tetragonal Nb2MnB2 (P4/mbm, no. 127) was studied in LDA, where its density of states within about 0.2 eV of the Fermi level equals 0.583 states/eV per atom, its spin polarisation near the Fermi level equals 19.66 % and its largest spin moment on one atom equals 0.315 μB.